- ScYAl2O6 (Imm2): DFT-PBE m_h* (harmonic average over directions) 1.165 m₀
- ordered Ge1.5Si1.5N4 (R3), [0001]–[11-20] shear strain: +3%: AM05 (remark: doubtful) m_h* (harmonic average over directions) 1.226 m₀
- Ruddlesden-Popper Sr2ZrO4 (I4/mmm), -4.5% biaxial strain in the (001) plane: BLYP (remark: doubtful) m_h* (harmonic average over directions) 1.425 m₀
- MgHgSeTe (Pmm2), on the lattice of MgMnSeTe: DFT-r2SCAN m_h* (harmonic average over directions) 0.238 m₀
- chromium disilicide (P6422), -2.4% uniaxial deformation along [0001]: DFT (LDA) (remark: doubtful: the gap is so narrow that the bands may be inverted) m_h* (harmonic average over directions) 1.032 m₀ [expt.: unstrained CrSi2 (C40, P6222): hole mass 3.2 m_e (density-of-states)]
- sodium tetrafluoroscandate (P-6): DFT-PBEsol (remark: doubtful) m_h* (harmonic average over directions) 5.799 m₀
- ordered Cd0.5Zn0.5SnO3 (R3), R3 ordered phase, 54% dissimilar pairs: r²SCAN+rVV10 m_h* (harmonic average over directions) 1.300 m₀, ΔE relative to the R3 ordered structure (46% unlike pairs) 44.33 meV atom⁻¹
- CsRbPtCl6 (F-43m), external pressure of 2 GPa: DFT-PBE m_h* (harmonic average over directions) 2.920 m₀
- MgSnGe2N4 (Cm), external pressure of 10 GPa: DFT-r2SCAN (remark: doubtful) m_h* (harmonic average over directions) 0.772 m₀
- ordered Ge0.2Si0.8C (R3m), with the lattice vectors of SnSi4C5: DFT-PBE m_h* (harmonic average over directions) 0.555 m₀
- ordered Mg0.25Zn0.75O (Pmm2), +1.6% uniaxial deformation along [100]: DFT-r2SCAN (remark: doubtful) m_h* (harmonic average over directions) 0.715 m₀
- ordered Mg0.4Zn0.6O (R3m), -3% uniaxial deformation along [0001]: DFT-PBE m_h* (harmonic average over directions) 0.818 m₀, elastic strain energy 6.379 meV atom⁻¹, tension-positive uniaxial stress -5.056 GPa
- Cs3Bi7Se12 (Cm): DFT-r2SCAN m_h* (harmonic average over directions) 0.318 m₀
- lanthanum orthoniobate (P-4m2): DFT-PBE m_h* (harmonic average over directions) 6.487 m₀
- ZrSi5N8 (R-3m): DFT (LDA) m_h* (harmonic average over directions) 0.630 m₀
- CsHgAs3O6 (R3), under biaxial strain of +1% in the (0001) plane: DFT-r2SCAN m_h* (harmonic average over directions) 0.935 m₀, elastic strain energy 0.369 meV atom⁻¹, average in-plane stress (σ_xx + σ_yy)/2 (tensile > 0) 0.511 GPa